Computed values

When antifluorite potassium sulfide(111) surface (d_slab = 8.5 Å) is calculated with HSE06@PBE, the electron affinity is 1.0 eV.
We ran HSEsol on AlScN₂(110) surface [P4/mmm] (d_slab = 4.3 Å) and found that its ionization energy is 4.2 eV.